With r2SCAN+rVV10, we obtain for cubic ThCs₂I₆ (Fm-3m) a volume of 47.3 A^3/atom.

With DFT (r2SCAN), we obtain for cubic Rh₄YSr (F-43m) a stiffness coefficient c11 of 198 GPa, a stiffness coefficient c12 of 115 GPa and a stiffness coefficient c44 of 61.3 GPa.

Calculations on orthorhombic BiCa₄NSe (Cmcm) with r2SCAN+rVV10 yield a volume of 24.9 A^3/atom.

Calculations on ZrV2O7 (Pa-3) with DFT (r2SCAN) yield an electron effective mass mn* (density of states) of 2.0 mₑ, an effective density of states at the conduction band edge at 300 K of 6.9e+19 cm^-3, a ΔE to next CB of 0.00 eV, an effective mass of a hole (m*h) of 6.5 mₑ, a hole density-of-states effective mass of 14 mₑ and a hole effective density of states (Nv) at 300 K of 1.3e+21 cm^-3.

Calculations on monoclinic Ni₅La₂B₄ (C2/m) with DFT (r2SCAN) yield a stiffness coefficient c44 of 62.9 GPa, a stiffness coefficient c55 of 47.8 GPa, a stiffness coefficient c66 of 103 GPa, a stiffness coefficient c15 of 23.7 GPa, a stiffness coefficient c25 of -10.1 GPa and a stiffness coefficient c35 of 1.6 GPa.

With DFT (r2SCAN), we obtain for monoclinic TaZr₂ (C2/m) an average Bader charge of Zr of 0.48 e and an average Bader charge of Ta of -0.96 e.

Calculations on orthorhombic GaHfScGe₃ (Amm2) with DFT (r2SCAN) yield a Hf NQCC (absolute value) of 231 MHz, a highest NQR transition frequency for Hf of 49.5 MHz, a gallium electric field gradient (Vzz) of -4.75 ×10²¹ V/m², an asymmetry parameter of the electric field gradient at Ga of 0.37, a Ga NQCC (absolute value) of 19.6 MHz and a highest NQR transition frequency for Ga of 10.0 MHz.

Calculations on orthorhombic YCa₂Te₃ (Immm) with r2SCAN+rVV10 yield a perceptual lightness L* of 47, an a* of -1, a b* (CIELAB color) of -13 and a chroma in the CIE L*a*b* colour space of 13.

With DFT (r2SCAN), we obtain for monoclinic SnCu₂Ca₂ (C2/c) a volume of 21.9 A^3/atom.

With hybrid DFT (HSE06), we obtain for orthorhombic InAsSe₃ (Cmc2₁) a calculated lowest direct bandgap of 1.77 eV and a calculated E_gap with SO coupling of 1.12 eV.

With DFT (r2SCAN), we obtain for FePt2 (Cmcm) an average interband contribution to Im(ε) in the 800–2500 nm range of 47.

Calculations on trigonal Cd₂AgCs₃Br₈ (P-3m1) with r2SCAN+rVV10 yield a first-neighbor distance r(Cd–Br) of 2.52 Å, a first-neighbor distance r(Ag–Br) of 2.82 Å and a first-neighbor distance r(Cs–Br) of 3.43 Å.

Calculations on Sc4Mg3Pd (P4/mmm) with DFT (r2SCAN) yield a MFA critical temperature Tc of 85 K, a Weiss constant θ of 70 K and a bandwidth of spin-wave excitations of 241 meV.

With DFT (r2SCAN), we obtain for tetragonal ordered Ba₀.₈Ca₀.₂ZrO₃ (P4/m) a Ca NQCC (absolute value) of 0.188 MHz and a highest NQR transition frequency for Ca of 0.040 MHz.

Calculations on orthorhombic In₂IrRh (Pmmm) with DFT (r2SCAN) yield an average interband contribution to Im(ε) in the 800–2500 nm range of 18.

Calculations on CaBiCr2O8 (F222) with r2SCAN+U yield a 6s orbital population per Bi atom (occupied states) of 1.8, an occupied Bi 6s band center relative to the Fermi level of -9.53 eV, a 6p orbital population per Bi atom (occupied states) of 1.1, an occupied Bi 6p band center relative to the Fermi level of -6.06 eV, a 3d orbital population per Cr atom (occupied states) of 3.9 and an occupied Cr 3d band center relative to the Fermi level of -5.58 eV.